DFT results

Formula; Symmetry; Case; Theory; Result
tetragonal AlInCu2Se4; No. 82; -; DFT-PBEsol; volume 22.7 Å³/atom
orthorhombic VHfO4; No. 65; at 4 GPa; PET-OMat-S (machine-learned potential); volume 11.3 Å³/atom
orthorhombic GaLiBr4; No. 65; -; PBE0; calculated smallest direct gap 2.982 eV
γ-MgH2; Pbcn; started as Pca21; DFT-r2SCAN; energy relative to the Pbcn structure 0.000 meV/atom